Calculated properties

Pt2 Se8 Sn1 Ti1 (space group Cm), free-standing 2D crystal, number of layers: 1 by optB88-vdW (remark: doubtful: it includes the strain energy of another functional's geometry) → enthalpy of formation -0.4 eV/atom
L12 Ni3In, Mn replacing In, substitution level 1/8 by optB86b-vdW (remark: doubtful: it includes the strain energy of another functional's geometry) → substitution energy 0.1 eV
Ge1 Pb2 Se3 (space group C2/m) by r2SCAN → atomic volume 27 Å3/atom
As4 Ga7 Hg1 P4 (space group P1), long dopant–dopant distance by r2SCAN+SOC (remark: doubtful: it includes the strain energy of another functional's geometry) → E(pair) − E(isolated defects) -1.215 eV
Al1 Ba1 Ga1 (space group P-6m2) by HSE06 → density of states within about 0.2 eV of the Fermi energy 0.470 states/eV per atom, avg. Fermi velocity v_F 3.990 10⁵ m/s
(110)-oriented Al1 Mo1 surface (space group Fd-3m), 4.4 Å thick by HSEsol → theoretical energy gap 0.0 eV
TaNb5C6 (space group P-3m1), P substituting for C (site 3 of 3), 1 in 24 by PBEsol → density of states within about 0.4 eV of the Fermi energy 0.334 states/eV per atom
Ag1 Hf1 In1 S4 (space group Imma), Cd replacing In, substitution level 1/4 by r2SCAN → substitution energy 1.1 eV
MoIr2Co (space group Amm2), neutral Ir vacancy (site 2 of 3), 32-atom cell, from the pure elements by MACE-MPA-0 (machine-learned potential) → E_form 2.7 eV
Ag1 Cu2 Pd3 (space group P4/mmm), neutral H in an interstitial position, 24-atom host supercell by rev-vdW-DF2 → density of states within about 0.4 eV of the Fermi energy 0.890 states/eV per atom
MnFe2PtNi2 (space group P4mm) by HSE06 (remark: not the ground state) → theoretical energy gap 0.0 eV
Cu1 K1 O1 (space group I4/mmm), Rb replacing K, substitution level 1/12 by r2SCAN → theoretical maximum bandgap in the neighbourhood of the Fermi energy 1.599 eV, theoretical highest occupied to lowest unoccupied eigenvalue gap 1.599 eV